DFT results

Ir2Pd2CoNi3Si4 in Fmm2, C2 order by SevenNet-0 (machine-learned potential) → volume 13 Å³ per atom
Nb7Sn in No. 139, +2.4% isotropic strain within the (110) plane by SG4 → density of states within about 0.2 eV of the Fermi level 1.223 states/eV per atom